Within HSEsol, TiTaCo$_2$ (P4/mmm, tetragonal) is found to have a calculated band-gap energy of 0.0 eV.